DFT results

* AlMg2Zn3Y3La3 in Imm2, No. 44: r2SCAN calculated band gap Eg 0.00 eV
* fergusonite lutetium orthoniobate in C2/c, No. 15: LAK calculated band gap Eg 4.28 eV
* Rb2P3N3 in Fmmm, No. 69: r2SCAN calculated band gap Eg 0.61 eV
* CrMo2W in F-43m, No. 216, -1.5% biaxial strain in the (001) plane: r2SCAN calculated band gap Eg 0.00 eV
* HgMgSe2 in P-4m2, No. 115: r2SCAN calculated band gap Eg 1.02 eV
* CuCN in P6mm: evGW0@r2SCAN calculated band gap Eg 1.93 eV
* GaAu2Sb in R3m, No. 160: rev-vdW-DF2 calculated band gap Eg 0.00 eV
* NbScS4 in P2/c, No. 13: r2SCAN+SOC calculated band gap Eg 0.66 eV